Simulation summary

## the 180° domain wall on (10-10) in wurtzite BeO, the zigzag inversion boundary IDB*, at -4% biaxial strain across the polar axis
r2SCAN+rVV10 results
mean Be bond length in the bulk-like region of a domain: 1.606 Å
average length of the bonds formed by Be at the domain boundary: 1.596 Å
mean bond length lav of Be at the top of the barrier to domain-wall motion: 1.587 Å

## Be-substituted rocksalt MgO (12 Be_Mg per 16-f.u. cell), lowest-energy config. found, stress σ = 0, s.g. I4132
r2SCAN+rVV10 results
remark: not checked against measurements; the rock-salt cell is probably only metastable; the structure is a saddle, not a minimum
average bond length dav of Be: 1.840 Å
minimum first-shell bond length R_min of Be: 1.789 Å
CN_eff(Be): 5.7
largest Be displacement magnitude u_max from ideal positions: 0.10 Å
average bond length dav of Mg: 1.996 Å
minimum first-shell bond length R_min of Mg: 1.996 Å

## Be-substituted rocksalt MgO (4 Be_Mg per 16-f.u. cell), single SQS, (111) film under -1% biaxial strain, space group P1
r2SCAN+rVV10 results
remark: not checked against measurements; for one orientation of the dopants
average bond length dav of Be: 1.594 Å
minimum first-shell bond length R_min of Be: 1.547 Å
CN_eff(Be): 2.9
largest Be displacement magnitude u_max from ideal positions: 0.91 Å
average bond length dav of Mg: 2.068 Å
minimum first-shell bond length R_min of Mg: 1.961 Å

## (Be, F) co-doped anatase TiO2 (1 Be_Ti + 2 F_O in 16 f.u.), lowest-energy config. found, stress σ = 0, s.g. P1
r2SCAN+rVV10 results
remark: not checked against measurements
average bond length dav of Be: 1.569 Å
minimum first-shell bond length R_min of Be: 1.552 Å
CN_eff(Be): 3
largest Be displacement magnitude u_max from ideal positions: 0.74 Å
average bond length dav of Ti: 1.941 Å
minimum first-shell bond length R_min of Ti: 1.802 Å

## rock-salt MgO with 2 Be for Mg in 16 formula units, one quasi-random cell, (111) film at 0% biaxial strain, space group Cm
r2SCAN+rVV10 results
remark: not checked against measurements
average bond length dav of Be: 1.627 Å
minimum first-shell bond length R_min of Be: 1.595 Å
CN_eff(Be): 3
largest Be displacement magnitude u_max from ideal positions: 0.78 Å
average bond length dav of Mg: 2.083 Å
minimum first-shell bond length R_min of Mg: 1.988 Å

## Be-substituted rocksalt MgO (4 Be_Mg per 16-f.u. cell), fully strained (111) epitaxial film on NbN, one quasi-random configuration, SG P1
r2SCAN+rVV10 results
remark: not checked against measurements; the rock-salt cell is probably only metastable; the rock-salt cell is far from its ideal form; for one orientation of the dopants
average bond length dav of Be: 1.675 Å
minimum first-shell bond length R_min of Be: 1.572 Å
CN_eff(Be): 3.6
largest Be displacement magnitude u_max from ideal positions: 1.14 Å
average bond length dav of Mg: 1.980 Å
minimum first-shell bond length R_min of Mg: 1.899 Å